First-principles data

Crystal  Case  Functional  Remark  Workfunction [eV]
TaSe2  sheet, two layers, parallel, Se over Se  vdW-DF3-opt2  -  5.0
S2 Sn1 Zn1  sheet, two layers, turned 180°, S over S  rVV10  doubtful  3.4